DFT results

Calculations on a single gas-phase pair of neutral Ca and Co atoms (energies in the center-of-mass system, classical scattering by the repulsive branch of the lowest state identified) with scalar-relativistic PBE0 (remark: not checked against measurements) yield a momentum-transfer cross section (at 100 eV) of 2.92 Å², a momentum-transfer cross section (at 300 eV) of 1.80 Å², a momentum-transfer cross section (at 1000 eV) of 0.985 Å² and a momentum-transfer cross section (at 3000 eV) of 0.483 Å².
With r²SCAN+rVV10, we obtain for the reaction O-AlMe(OiPr)* → O-AlMe(OH)* + MeCH=CH2 (alkene elimination; following O-H* + AlMe2(OiPr) → O-AlMe(OiPr)* + CH4; the grafted Al is bonded to one O and one OH of the surface) on α-cristobalite SiO2(101) surface with a single-silanol density of 4.9 nm⁻² (surface cell area 1.63 nm²) a zero-point correction to the activation barrier of -0.17 eV and a zero-point correction to the reaction energy (to the separated products) of -0.14 eV.
Calculations on Pca2₁ ZrO2 with 12.5% Ce on the cation sites ((001)-oriented film at +2% biaxial strain, single Zr28Ce4O64 special quasirandom structure) with r²SCAN+rVV10 yield a density of 5.993 g/cm³ and an effective polar phonon frequency of 268 cm-1.
Calculations on the reactant complex of the gas-phase oxidative addition MoCp(CO)(NO) + CH3OH → MoH(CH3O)Cp(CO)(NO) (singlet spin state) with ωB97X-D3(BJ) yield a total Hirshfeld charge on the first reactant's atoms of -0.21 e.
With ωB97X-D3(BJ), we obtain for gaseous MoCl2Br⁺ (triplet, cation of: bromodichloromolybdenum) a Hirshfeld charge on the Mo atom of 0.80 e, a Hirshfeld charge on each Cl atom of 0.06 e, a Hirshfeld charge on the Br atom of 0.08 e, a Hirshfeld spin population on the Mo atom of 1.80, a Hirshfeld spin population on each Cl atom of 0.02 and a Hirshfeld spin population on the Br atom of 0.16.
Calculations on the (201) surface of RhSi (space group Pnma) (outer planes as cut: Si/Si/Rh/RhSi at depths of 0.0/0.4/0.7/1.0 Å, axes: 5.6 × 3.1 × 6.4 Å) with optB88-vdW//rev-vdW-DF2 (remark: not checked against measurements) yield a surface energy (at mid-range chemical potentials) of 2.31 J/m2.
With r²SCAN-D4//ωB97X-D3(BJ), we obtain for the gas-phase DEA reaction SFBr + e⁻ → SF + Br⁻ (remark: not checked against measurements) a thermochemical threshold energy at 0 K of -0.94 eV.
Calculations on the reaction Si-N + H2O → Si-OH + H-N of one molecule with one Si-N bond in amorphous Hf2Si2O5N2 (at one 1.69 Å bond picked as typical, with the attacked Si bonded to 3 O and 1 N, and the leaving N to 2 Si and 1 Hf at angles of 121° and 139° to the bond, with the molecule beside it, before it reacts) with r²SCAN+rVV10 (remark: a learned potential made the glass; other bonds change too) yield a distance from the attacked Si to the leaving N of 1.68 Å, a distance from the attacked Si to the molecule's O of 3.14 Å, a distance from the molecule's O to the transferred H of 0.97 Å and a distance from the leaving N to the transferred H of 4.13 Å.
With r²SCAN ΔSCF, we obtain for a Ga atom (with a share of the trapped electrons; neighbours O at 1.86, 1.89 and 1.90 Å; nearest metal In at 2.64 Å; 2.92 Å from the defect) at an O vacancy holding one H (charge -1; as H on metal; the missing O was bonded to 2 In and 1 Ga; nearest metals In at 1.8 Å, In at 2.2 Å, Ga at 2.9 Å, Ga at 3.2 Å and Ga at 3.2 Å) in amorphous oxide of In and Ga in the atomic ratio 2:1 (remark: not checked against measurements; a learned potential made the glass; it may ionize in a larger cell; metals trap two of the electrons, and in HSE06 such forms are almost never as stable as charge +1; without the cell's charged background, about 0.2 eV higher per unit of positive charge) a core-level Ga 2p binding-energy shift (relative to its element's mean in the defect-free film) of -0.67 eV.
Calculations on a surface Si atom (bonded to 3 Si, and to O of the adsorbate; 0.4 Å below the adsorbate-free surface's top heavy atom) beside intact adsorbed Cr(CO)6 on pristine p(2×2)-reconstructed Si(100) with buckled dimers (surface coverage 0.85 nm⁻²) with r²SCAN ΔSCF on r²SCAN+rVV10 geometries (remark: its lab check passed, but had no case like this) yield an initial-state part of the Si 2p3/2 shift (relative to the substrate's own line) of 1.00 eV.
Calculations on N on O's site in amorphous In-Ga-Zn oxide (In:Ga:Zn = 5:1:6) (at an O site originally bonded to In at 1.99 Å, In at 2.19 Å, In at 2.20 Å, In at 2.24 Å) with DD-PBE0 (remark: a learned potential made the glass; not checked against measurements, and a related check on crystals missed; a single hole may be bound too weakly; one site in one model) yield an effective correlation energy U of -0.89 eV.
With DFT-HSE06, we obtain for the Vac_{N}–S_{N} pair in β-Si3N4 (most stable configuration on the diffusion path) (remark: a rival form or path lies close; not checked against measurements) a relaxation volume (charge +2, Fermi level at the valence band top) of 9.8 Å³ and a relaxation volume (charge +2, Fermi level at the conduction band bottom) of 14.2 Å³.
With scalar-relativistic MP2, we obtain for a single gas-phase pair of neutral F and Hg atoms (collision: head-on, energy: CM frame, electronic state: lowest found) (remark: not checked against measurements) a distance of closest approach (at 1 eV) of 1.637 Å, a distance of closest approach (at 3 eV) of 1.549 Å, a distance of closest approach (at 10 eV) of 1.392 Å, a distance of closest approach (at 30 eV) of 1.201 Å, a distance of closest approach (at 100 eV) of 0.958 Å and a distance of closest approach (at 300 eV) of 0.733 Å.
Calculations on gaseous Ir(PMe3) (name: (trimethylphosphine)iridium) with ωB97M-V//ωB97X-D3(BJ) yield a Ir 6s share of the orbital emptied by vertical ionization of 50 %, a Ir 5d share of the orbital emptied by vertical ionization of 44 % and a root-mean-square radius of the orbital emptied by vertical ionization of 1.6 Å.
Calculations on the reaction AlH2(acac)* → AlH2* + acac* on Al-terminated θ-CuAl2(001) (acac: acetylacetonate) with harmonic transition-state theory on rev-vdW-DF2 (remark: this method missed its lab check on barriers; DFT didn't follow the whole path) yield a log10 of the reaction probability per collision from the gas (300 °C) of 0.0.
Calculations on an interstitial H solute at the [1-10] Σ9 (221) symmetric tilt grain boundary in CsCl-type RuAl (solute coverage of one atom per 0.80 nm²) with DFT-r2SCAN (remark: not checked against measurements) yield a Rice-Wang change in the work of separation per solute atom (negative if embrittling) (solute left where the cleavage finds it) of -0.54 eV, a change in the work of separation per area (solute left where the cleavage finds it) of -0.11 J/m² and a free-surface segregation energy from an interstitial site in bulk RuAl (negative if bound) (solute left where the cleavage finds it) of -0.99 eV.
Calculations on a single gas-phase pair of neutral Cl and Ca atoms (state: lowest found, energy reference: free atoms) with scalar-relativistic ωB97M-V (remark: not checked against measurements) yield an interaction energy (1 Å apart) of 85.18 eV, an interaction energy (1.1 Å apart) of 56.88 eV, an interaction energy (1.2 Å apart) of 39.34 eV, an interaction energy (1.3 Å apart) of 27.86 eV, an interaction energy (1.4 Å apart) of 18.52 eV and an interaction energy (1.5 Å apart) of 11.72 eV.
With CCSD(T)//ωB97X-D3(BJ), we obtain for the gas-phase dissociative electron attachment e⁻ + SF6 → SF5 + F⁻ (remark: not checked against measurements) a thermochemical threshold energy at 0 K of 1.14 eV.
With rev-vdW-DF2, we obtain for the TiSi(210) surface reaction SiH2Cl* → SiHCl* + H* (Si-terminated slab, cell edges b < c < a) (remark: not checked against measurements) a reaction energy (each species adsorbed separately) of 0.09 eV.
Calculations on Sn on Ga's site with added H near the interface of amorphous SiO2 on amorphous InGaZnO4 (model 2) (in the amorphous InGaZnO4, 3.9 Å away from interface 1) with HISS (remark: one site in one model; not checked against measurements) yield a passivation reaction energy (negative if exothermic) exchanging atoms with H2 molecules (Fermi level at mid-gap of amorphous InGaZnO4) of -1.92 eV.
Calculations on the gas-phase reaction SnH3(OiPr) → SnH2(OiPr) + H with r²SCAN-D4//PBE0-D3(BJ) yield a bond dissociation enthalpy at 298 K of 293.6 kJ/mol.
With rev-vdW-DF2//r²SCAN+rVV10, we obtain for the etch step *RuO + *O → RuO2(g) (the Ru is an adatom, and takes O from the terrace) on Ru(0001) with 8.9 O/nm² on the terrace (surface unit cell of 1.01 nm²) (remark: not checked against measurements; a structure isn't fully relaxed; its electronic state is in doubt; the open-shell product is less sure) an overall barrier (largest rise from any state to a later one, desorption included) of 3.95 eV.
With DFT (LDA), we obtain for t-Hf0.5Zr0.5O2 (P42/nmc) (epitaxially strained to the (111) plane of the polar phase at 0% biaxial strain, in its own lowest-energy orientation, single Hf16Zr16O64 SQS) (remark: not checked against measurements) a mean optical permittivity of 5.40.
With PBEsol ΔSCF on r²SCAN+rVV10 geometries, we obtain for a surface Hf atom (bonded to 5 F and 3 O; 2.1 Å below the adsorbate-free surface's top heavy atom) beside reacted HfI4 (split into HfI3 (on F) and I (on Hf)) on fluorinated monoclinic HfO2(-111), with 18.3 F per nm² (coverage 0.76 per nm²) (remark: its lab check passed, but had no case like this; the surface is metastable, as it has a lower form; other products may be lower; less sure for a transition metal in a compound) a core-level Hf 4f7/2 binding-energy shift (relative to the substrate's own line) of 0.39 eV.
Calculations on the gas-phase reaction Al(EtCp)Cl2 → Al(CH3)Cl2 + cyclo[C(CH2)CHCHCHCH] with ωB97M(2)//PBE0-D3(BJ) (remark: not checked against measurements) yield a reaction enthalpy at 298 K of 156.8 kJ/mol.
With one-shot HSE06 on r²SCAN+rVV10 orbitals and geometries, we obtain for a slab model of the monoclinic ZrO2 (-111) surface (P21/c, free-standing, 5 cation layers) (H2O uptake: 2 per 44 Å² per face) (remark: not checked against measurements; sensitive to the arrangement of H) a change in ionisation energy from the bare film (from the bulk band edge, mean of both faces) of -0.54 eV.
With DFT-r2SCAN, we obtain for a Zn atom (bonded to 4 O at 1.90 to 2.08 Å) in amorphous multicomponent oxide with In, Ga and Zn cations in a mole ratio of 1:3:6 (defect-free quenched configuration #3) (remark: such values missed their lab check; a learned potential made the glass) a quadrupole coupling C_Q of ⁶⁷Zn of -16.4 MHz and a field-gradient asymmetry η of 0.69.
With ωB97M-V/SMD//B3LYP-D4 with 12 explicit outer waters, we obtain for [Sb(C2H4NO2)(OH)2(H2O)]⁰(aq) (roughly square pyramidal, singlet, ligand bound by 1 amine N and 1 carboxyl O; ligand, in any protonation state: glycinate) (remark: a species may have a lower form) a total intrinsic atomic orbital charge on the outer waters of -0.10 e.
Calculations on the reaction Mo((CH3)3CN)2(HN(CH3)2)(NH)* → Mo((CH3)3CN)2(NH)* + HN(CH3)2* on Mo/N-terminated β-Mo2N(001) with optB88-vdW//rev-vdW-DF2 (remark: this method puts whole depositions too far uphill) yield a reaction energy (each species adsorbed separately) of -0.86 eV.
Calculations on the (0001) intrinsic stacking fault with ...ABABCBCB... stacking in Ti (space group #194) (2% in-plane biaxial tension (strain)) with PBEsol on r²SCAN geometries (remark: not checked against measurements) yield a fault energy of 191 mJ/m².
Calculations on gaseous GaMe2(NMe3) (name: dimethyl(trimethylamine)gallium) with ωB97M-V without VV10//ωB97X-D3(BJ) yield a dipole moment of 4.29 D.
With r²SCAN+rVV10//rev-vdW-DF2, we obtain for the dissociation of adsorbed CH3OH into adsorbed CH3 and OH on the Si-terminated NbSi2(10-12) surface (remark: not checked against measurements) a reaction energy (each species adsorbed separately) of -2.15 eV.